HSE06 predicts that a (1 0 0)-oriented La₂Ti₂SiO₉ surface (C2/m, #12) (O termination above La, from the bulk band edges) has an ionisation energy of 7.22 eV.
HSE06 predicts that a (1 0 0)-oriented BaMn₃(P₂O₇)₂ surface (P2₁/c, #14) (a half layer of MnO₂ termination above O, from the bulk band edges) has an ionisation energy of 7.74 eV.